We ran r²SCAN+rVV10 on the reaction O-H* + SiH3Cl → O-SiH3* + HCl (first ligand exchange) on OH-terminated amorphous SiO2 (4.1 OH nm⁻²) (1.45 nm² cell) (remark: one patch of a glass that a learned potential made) and found that its length of the new Si-O bond in the product is 1.63 Å.